Calculated properties

SrRh4Ga6 [P-6m2], neutral Ga vacancy (4-fold site), 33-atom cell; DFT-HSE06; density of states within about 0.4 eV of the Fermi level: 0.353 states/eV per atom
As2 Be3 Cd12 Se13 [P1], near configuration; DFT-r2SCAN; shortest distance between the two As atoms: 2.642 Å
H5 K3 Pt1 [P4/mbm], Li substitutional on Pt, substitution level 1/4; DFT-r2SCAN; substitution energy: 3.55 eV
Nb2MoReS8 [Imm2], Se substituting for S (site 3 of 4), 1 in 16; GFN1-xTB (tight binding) (remark: doubtful: the average over energy may be far from the value at the Fermi level itself, and can even change the other way); density of states within about 0.4 eV of the Fermi level: 0.654 states/eV per atom
Zr3O [P6322]; r2SCAN+SOC; density of states within about 0.4 eV of the Fermi level: 0.630 states/eV per atom
Mn1 Pt3 Sb8(0001) surface [R3̄], 11.1 Å thin film; PBEsol+DMFT (remark: not the ground state); largest lasting moment of a d shell in the paramagnet: 3.125 μB; largest instantaneous moment of a d shell: 3.339 μB
Ag1 Sr5 Zn4(101) surface [P4/mmm], 14.9 Å thin film; HISS; density of states within about 0.2 eV of the Fermi level: 0.625 states/eV per atom
Au1 Ba1 Mg2 Si1 [Fmm2]; DFT-PBEsol; density of states within about 0.4 eV of the Fermi level: 0.424 states/eV per atom
Ge1 Hf4 Sn1 [P4/mcc]; SevenNet-0 (machine-learned potential); bulk modulus: 116 GPa
Sr3HfAl2O9 [P-3m1], neutral Sr vacancy (site 1 of 2), 45-atom cell, from the pure elements; DFT-PBEsol; defect formation energy: 9.33 eV
L21 NbRu₂Al, Mg substitutional on Al, substitution level 1/8; MACE-MPA-0 (machine-learned potential); substitution energy: 1.24 eV
Co1 Fe4 Pt3(100) surface [I4/mmm], 7.5 Å thin film; DFT-r2SCAN; mean distance to the nearest neighbour: 2.530 Å; distance between the film's outermost nuclei: 6.095 Å; shortest distance between two atoms: 2.450 Å
Ag1 Cl6 K1 Ru1 [P312], neutral He at an interstitial site, calculated in a cell of 27 atoms; CAM-B3LYP; calculated gap between filled and empty levels: 4.229 eV; net spin moment of the cell: 6 μB; largest spin moment on one atom: 1.566 μB
Al2 Ga1 N2 P1 [Cm]; DFT-r2SCAN; lattice constant a: 17.63 Å; lattice constant b: 3.367 Å; lattice constant c: 5.512 Å; density: 3.708 g/cm³; mean distance to the nearest neighbour: 1.980 Å; β of the conventional cell: 90.34 °
Si4 Ti2 V3 [P2₁/c]; PBEsol+DMFT; largest lasting moment of a d shell in the paramagnet: 0.193 μB; largest instantaneous moment of a d shell: 1.857 μB; mass enhancement of the quasiparticles: 1.207
Zr2PtPdCu2In2 [P-4m2], Fe substituting for Cu (site 1 of 2), 1 in 8; DFT-r2SCAN; density of states within about 0.4 eV of the Fermi level: 0.417 states/eV per atom; spin polarisation near the Fermi level: -4.92 %; net spin moment of the cell: 2.708 μB; largest spin moment on one atom: 2.641 μB
Mn2 Ni1 O8 [P3̄], nanosheet, 2-layer; DFT (LDA); electron affinity: 7.44 eV
Cu3 F4 H2 O2 [P2₁/c]; MN15 (remark: not the ground state); calculated widest gap near the Fermi level: 5.749 eV; calculated gap between filled and empty levels: 5.749 eV; largest spin moment on one atom: 0.783 μB
Cs2Ba3Cu2Sb2S10 [P-1], P substituting for S (site 1 of 5), 1 in 20; DFT-PBEsol; net spin moment of the cell: 1 μB; largest spin moment on one atom: 0.184 μB
In1 Se4 Y5 [I4/m]; r2SCAN+D3(BJ)-ATM; density of states within about 0.2 eV of the Fermi level: 0.344 states/eV per atom
Cu1 Mg1 P1 [F4̄3m]; DFT-HSE06; calculated band gap: 1.61 eV
Cd1 Hg1 O6 V2 [P1]; TASK; calculated band gap: 1.46 eV
Cd1 O2 Sn1 [Pm], neutral Cd monovacancy (site 3 of 3), relative to the pure elements, supercell of 24 atoms; vdW-DF2; defect formation energy: 1.88 eV
Br1 C2 Cs1 N2 Ni1 [I4/mmm]; DFT (LDA); largest spin moment on one atom: 1.438 μB